silicon (Fd-3m, no. 227), ordered B-for-Si substitution (1 per 16 Si sites), Si15B (F-43m), uncharged cell
functional: PBEsol
mean lattice constant a (of the host's cell): 5.332 Å

gallium(III) arsenide (F-43m, no. 216), ordered Mg-for-Ga substitution (1 per 8 Ga sites), Ga7MgAs8 (F-43m), uncharged cell
functional: RPBE
mean lattice constant a (of the host's cell): 5.842 Å